DFT results

- Ta (space group Im-3m): PBE K_0 194 GPa; vs observed: bulk modulus = 196 GPa (bcc, single crystal, 300 K, adiabatic)
- LaLi₂ (space group Fd-3m): WC K_0 21 GPa
- CoH₂Zr (space group Cmmm): PET-OMat-S (machine-learned potential) K_0 153 GPa
- Ca₂Cl₂FeO₂ (space group I4/mmm): MACE-MPA-0 (machine-learned potential) K_0 78 GPa
- BIr₆ScV (space group F-43m): MACE-MPA-0 (machine-learned potential) K_0 292 GPa
- ruthenium diarsenide (RuAs₂) (space group Pnnm), constrained to the FeAs₂ lattice: PET-MAD-S 1.6 (machine-learned potential) K_0 253 GPa
- AlGa₂In₃P₆ (space group Cm): PET-OMAD-S (machine-learned potential) K_0 71 GPa
- ordered In₀.₅Al₀.₅N (space group P3m1): r2SCAN K_0 169 GPa
- C₄Si₃Ti (space group P3m1): MACE-MPA-0 (machine-learned potential) K_0 201 GPa
- diamond cubic silicon: PBEsol K_0 94 GPa; vs observed: bulk modulus = 97.8 GPa (single crystal, 293 K, from single-crystal elastic constants)
- cuprite-type silver(I) oxide: MACE-MPA-0 (machine-learned potential) K_0 61 GPa
- Hf₄PtZn (space group C2/m): SevenNet-l3i5 (machine-learned potential) K_0 132 GPa
- cadmium metastannate (CdSnO₃) (space group R32): MACE-MPA-0 (machine-learned potential) K_0 138 GPa; vs observed: CdSnO3 (phase not stated): bulk modulus = 185 GPa
- Bi₂Ga₂InP (space group I-4m2): MACE-MPA-0 (machine-learned potential) (remark: doubtful: it relaxed to a cell whose proportions differ from the given one's by over 8%) K_0 43 GPa
- Zn7S4Se3 (space group R3m), R3m order with 29% unlike pairs: PET-MAD-S 1.6 (machine-learned potential) K_0 68 GPa
- chalcopyrite AGSe: r2SCAN K_0 58 GPa; vs observed: bulk modulus = 54.8 GPa (chalcopyrite)